Simulation summary

| Formula | Case | Method | Remark | Binding energy of occupied level 19 (counted from the highest, with levels of like energy grouped) [eV] |
|---|---|---|---|---|
| gaseous InH(OiPr) | name: hydrido(isopropoxo)indium | G0W0@ωB97X-D3(BJ)//ωB97X-D3(BJ) | not checked against measurements | 29.6 |